Simulation summary

Compound, Case, Theory, Remark, Isotropic ⁶⁹Ga hyperfine coupling a [MHz], Axial ⁶⁹Ga hyperfine coupling b (A∥ = a + 2b) [MHz]
hexagonal GaN, "iron-hydrogen pair (Fe(Ga)–H(i)), charge 0, spin 2, about Cs symmetry, nucleus: Ga with 4 N at 1.94 to 1.96 Å, 2.93 Å from the atom with the most spin, mean of 2 alike", r²SCAN on HSE06 geometries, the isotropic part lacks core polarization; in a test radical the isotropic part was over 25% off the all-electron value, 8.42, 0.90